First-principles data

When Ir(Me-amd)(CO)2* → Ir(CH3NC(CH3)NCH2)(CO)2* + H* over Ir(111) at 7.4 preadsorbed Si per nm² (1.61 nm² cell, Me-amd: N,N'-dimethylacetamidinate) is calculated with rev-vdW-DF2 (remark: this method missed its lab check on clean surfaces' barriers; the surface itself rearranges), the activation barrier from the adsorbed reactant is 1.15 eV and the energy of the transition state relative to the gas-phase reactant is -1.87 eV. We ran transition-state theory with Eckart tunneling on CCSD(T)//ωB97X-D3(BJ) on the Rh(CO)4 + OH abstraction channel of the gas-phase O + RhH(CO)4 reaction (remark: not checked against measurements; a lower saddle may exist; overstated, as the saddle lies below the reactants; its basis overbinds saddles with such heavy atoms, so the barrier is probably too low) and found that its log10 of the rate constant in cm³ molecule⁻¹ s⁻¹ (100 °C, high-pressure limit) is -11.3, its log10 of the rate constant in cm³ molecule⁻¹ s⁻¹ (200 °C, high-pressure limit) is -11.3, its log10 of the rate constant in cm³ molecule⁻¹ s⁻¹ (300 °C, high-pressure limit) is -11.2 and its log10 of the rate constant in cm³ molecule⁻¹ s⁻¹ (400 °C, high-pressure limit) is -11.2. We ran RPBE//rev-vdW-DF2 on the reaction SiH3CH3* → CH3* + SiH3* on Si-terminated MnP-type RhSi(011) (axes b < a < c) precovered with 10.1 F per nm² (slab area 1.58 × 10⁻¹⁴ cm² per cell) (remark: the surface itself rearranges; the layer rearranges into a lower form than its reference; the layer has a lower arrangement that the search missed; the saddle has no imaginary mode on a rigid slab; counts from the reactant's rearranged layer; the top may be too high, as its layer is in a higher form than the reactant's; may include a further rebuilding of the surface; the reactant is unbound in this method, so this means little) and found that its activation barrier from the adsorbed reactant is 1.97 eV. We ran r²SCAN on germanium substituting for copper at the Σ5 (310)[001] symmetric tilt grain boundary in θ-CuAl2 (one segregated atom for every 0.91 nm² of boundary) (remark: not checked against measurements) and found that its Rice-Wang change in the work of separation per solute atom (negative if embrittling) (solute at its most stable site on either fracture surface) is -1.36 eV, its change in the work of separation per area (solute at its most stable site on either fracture surface) is -0.24 J/m² and its free-surface segregation energy from a substitutional site in bulk CuAl2 (negative if bound) (solute at its most stable site on either fracture surface) is -1.47 eV. We ran ωB97M-V/SMD//B3LYP-D4 on the aqueous cleavage of the Ga-O bond of Ga(OH)2(H2O)-OSi(OH)3 (a cluster model of a silicate of Ga) by HF with H3O⁺ (3 further explicit waters, etchant at 1 mol/L, its parts already together, a path on which the metal first binds the new group) (remark: this method missed its lab check; includes the metal's uptake of water; the metal may hold too few waters; forms with a further bridge, which can be much lower, were left out) and found that its electronic energy of the reactant complex relative to the separated reactants is -141.0 kJ/mol, its electronic energy of the second transition state relative to the separated reactants (H transfer) is -116.1 kJ/mol, its electronic energy of the second intermediate relative to the separated reactants (with the bond whole and a new group other than water on the metal) is -131.4 kJ/mol and its electronic energy of the third transition state relative to the separated reactants (Ga-O breaks) is -115.9 kJ/mol. When a Bi substitutional on Si (Bi_Si) in NiSi2 (nickel disilicide) [Fm-3m] is calculated with RPBE on r²SCAN geometries (remark: not checked against measurements), the solution energy (against bulk Bi and bulk Si) is 2.72 eV. We ran r²SCAN+rVV10 on In on Mg's site in MgZnSe2 [P-4m2] (an ordered alloy) (remark: this charge state isn't settled) and found that its distance from the In atom to its nearest neighbour, Se (charge 0) is 2.75 Å and its displacement of the In atom from the lattice site (charge 0) is 0.01 Å. When the reaction Ti* + 4 F* + SiH4(g) → Ti vacancy + TiHF3(g) + SiH3F(g) at a top Ti atom (originally bonded to 4 O and 2 F) on fluorinated anatase TiO2(101), with 10.3 F per nm² (1.16 nm² cell) is calculated with HSE06-D3(BJ)//r²SCAN+rVV10 (remark: r2SCAN+rVV10 missed its lab check on which materials etch), the overall reaction energy per atom removed is 4.44 eV.